DFT results

At the PBE level, an orthorhombic Si2CGe(100) slab (Pmn21, No. 31) (slab thickness = 5.0 Å) shows a work function of 4.9 eV.

At the r²SCAN level, a sheet of ordered HfS0.75Te1.25 shows a work function of 4.8 eV.

According to BLYP, a (001) film of tantalum monocarbide (TaC) (approximately 11 Å thick, with Nb on the outermost Ta sites) has a work function of 3.3 eV.

At the r²SCAN level, a (111) film of Ni3Fe (approximately 8 Å thick, with Co on the outermost Ni sites) shows a work function of 5.1 eV.

According to PW91, a (11-20)-oriented surface of hexagonal tantalum monosulfide (TaS) (P-6m2, No. 187) (slab thickness = 9.8 Å) has a work function of 4.1 eV.

At the r2SCAN+rVV10 level, a hexagonal MoRuP(10-10) slab (P-62m, No. 189) (slab thickness = 10.5 Å) shows a work function of 4.1 eV.

According to r2SCAN+SOC, the (100) surface of WMo3C4 (Imm2) (7.2 Å film) has a work function of 4.4 eV.

According to r²SCAN, an orthorhombic VWN2(100) slab (Imm2, No. 44) (slab thickness = 5.7 Å) has a work function of 4.6 eV.

According to PBE, the (010) surface of TiPtSi2 (Pmc21) (9.4 Å film) has a work function of 4.8 eV.

At the r²SCAN level, the (001) surface of NaHg (Cmcm) (5.3 Å film) shows a work function of 2.7 eV.

At the LDA level, an orthorhombic MgCuP(100) slab (Pnma, No. 62) (slab thickness = 6.5 Å) shows a work function of 2.6 eV.

At the PBE level, a (100)-oriented surface of orthorhombic hafnium disilicide (HfSi2) (Fddd, No. 70) (slab thickness = 6.3 Å) shows a work function of 3.8 eV. Measurements on HfSi2 (Cmcm) find a work function of 4.51 eV (298 K).

At the PBEsol level, a (110) film of KHg2 (approximately 11 Å thick, with Cd on the outermost Hg sites) shows a work function of 2.9 eV.

According to r²SCAN, an orthorhombic TiW7(010) slab (Cmmm, No. 65) (slab thickness = 6.7 Å) has a work function of 4.9 eV.

According to LDA, a hexagonal Ti3Se4(0001) slab (P63/m, No. 176) (slab thickness = 8.9 Å) has a work function of 4.7 eV.

According to HSE06, Al substituting for Ge in a sheet of GeSe (25% Al) (remark: doubtful: the step to a band edge, which was taken from another method's bands, may not hold here) has a work function of 3.8 eV.